Simulation summary

compound, symmetry, system, functional, remark, result
Y3RhPd2InSn2, Amm2, "(110) surface, 7.1 Å film", HSE, -, density of states N(E) averaged over approximately EF ± 0.2 eV 0.317 states/eV per atom
Sn₂AuSb (112̄0), "R3m, #160", film thickness 6.2 Å, GGA-PBEsol, doubtful, density of states N(E) averaged over approximately EF ± 0.2 eV 0.407 states/eV per atom
Mo₂NbTa (010), "Cmm2, #35", film thickness 11.4 Å, HSE, -, density of states N(E) averaged over approximately EF ± 0.2 eV 0.699 states/eV per atom
Ru₂WTi₃, -, "thin film exposing the (110) face, ~9 Å thick", MS-B86bl, -, density of states N(E) averaged over approximately EF ± 0.2 eV 1.003 states/eV per atom
CuNi₅ (101), "P4/mmm, #123", film thickness 4.8 Å, rMS-RPBEl, -, density of states N(E) averaged over approximately EF ± 0.2 eV 0.766 states/eV per atom; near-EF spin polarization -52.97 %; max. atomic spin moment ms 0.868 μB
V4Cr3, Cm, -, HSE, -, density of states N(E) averaged over approximately EF ± 0.2 eV 0.770 states/eV per atom
BiSnTi₄N₂, "P6̄m2, #187", -, v2-sregTM, -, density of states N(E) averaged over approximately EF ± 0.2 eV 0.611 states/eV per atom
NiPd₂Co₂ (110), "I4mm, #107", film thickness 5.5 Å, HSEsol, -, density of states N(E) averaged over approximately EF ± 0.2 eV 0.238 states/eV per atom; near-EF spin polarization 5.02 %; max. atomic spin moment ms 2.315 μB
AgPdPtB (112̄0), "R3m, #160", film thickness 7.7 Å, r²SCAN, -, density of states N(E) averaged over approximately EF ± 0.2 eV 0.287 states/eV per atom
Zr₃Se₂ (100), "I4/mmm, #139", film thickness 7.3 Å, r2SCAN+SOC, -, density of states N(E) averaged over approximately EF ± 0.2 eV 1.161 states/eV per atom
Ti₂Hf₂C₃N (112̄0), "R3̄m, #166", film thickness 6.3 Å, HSE, -, density of states N(E) averaged over approximately EF ± 0.2 eV 0.296 states/eV per atom
MgCa₄ (110), "I4/m, #87", film thickness 13.6 Å, GGA-PBEsol, -, density of states N(E) averaged over approximately EF ± 0.2 eV 1.418 states/eV per atom
Ru₂Mo (110), "C2/m, #12", film thickness 10.5 Å, GGA-PBEsol, -, density of states N(E) averaged over approximately EF ± 0.2 eV 1.022 states/eV per atom
Pd₂Te₂SeS (100), "P2₁, #4", film thickness 12.2 Å, BEEF-vdW, -, density of states N(E) averaged over approximately EF ± 0.2 eV 0.432 states/eV per atom
AlPtHf, "P6̄2m, #189", -, LDA, -, density of states N(E) averaged over approximately EF ± 0.2 eV 0.406 states/eV per atom
Cu₅Pt₄, "I4/mmm, #139", -, HSE, -, density of states N(E) averaged over approximately EF ± 0.2 eV 0.444 states/eV per atom